Simulation summary

bare α-Al2O3(0001), surface Al atom (bonded to 3 O, and to O of the adsorbate; 0.4 Å above the adsorbate-free surface's top heavy atom) beside reacted AlMe2(OiPr) (split into C4H10AlO (on Al and O) and CH3 (on Al)), coverage 0.73 per nm² by r²SCAN ΔSCF on r²SCAN+rVV10 geometries (remark: its lab check passed, but had no case like this; its calibration, in a metal, may not carry over; other products may be lower) => core-level Al 2p3/2 binding energy (from the vacuum level of the adsorbate-free surface, calibrated to one measured line) 78.93 eV